First-principles data

## amorphous InGaZnO4, In atom (bonded to 6 O; 2.51 Å from the defect) at interstitial H (charge -1; as a hydroxyl; nearest metals In at 2.5 Å, In at 2.5 Å, In at 2.6 Å, Zn at 2.9 Å and Ga at 3.1 Å)
HSE06 on r2SCAN geometries results
remark: such values missed their lab check, which had only other elements; a learned potential made the glass; metals trap two of the electrons, and in HSE06 such forms are almost never as stable as charge +1; includes a lasting rearrangement of the glass
C_Q (e²qQ/h) of ¹¹⁵In: 143 MHz